First-principles data

Crystal	Symmetry	Theory	Result
PtS (platinum(II) sulfide)	P4_2/m	r2SCAN meta-GGA	second-order elastic constant C11 235 GPa; second-order elastic constant C12 120 GPa; second-order elastic constant C13 114 GPa; second-order elastic constant C33 266 GPa; second-order elastic constant C44 47.9 GPa; second-order elastic constant C66 63.9 GPa
NiAg5Br8	Immm	r2SCAN+U+rVV10	volume 25.0 Å3/atom